First-principles data

NiSi(010) (clean surface, Pnma indexing, b = shortest axis), surface Ni atom (bonded to 4 Si, and to I of the adsorbate; level with the adsorbate-free surface's top heavy atom; one of 4 alike) beside reacted SiI4 (split into I2Si (on Ni and Si) and 2 × I (on Ni and Si)), adsorbate coverage of 0.89 per nm² by r2SCAN ΔSCF on r2SCAN+rVV10 geometries (remark: its lab check passed, but had no case like this; the thin slab distorts; the surface is metastable, as it has a lower form; its calibration, in a metal, may not carry over; other products may be lower) => Ni 2p3/2 core-level binding energy (CLBE, Fermi-level reference, aligned to one measured peak) 852.86 eV
clean NiAl(110) slab, surface Ni atom (bonded to 6 Al and 4 Ni, and to C of the adsorbate; 0.1 Å below the adsorbate-free surface's top heavy atom) beside reacted acetic acid (split into C2H3O (on Al and Ni) and OH (on Al and Ni)), adsorbate coverage of 1.08 per nm² by PBEsol ΔSCF on r2SCAN+rVV10 geometries (remark: its lab check passed, but had no case like this; other products may be lower) => Ni 2p3/2 core-level binding energy (CLBE, Fermi-level reference, aligned to one measured peak) 853.42 eV, Ni 2p3/2 core-level shift with respect to the substrate line 0.55 eV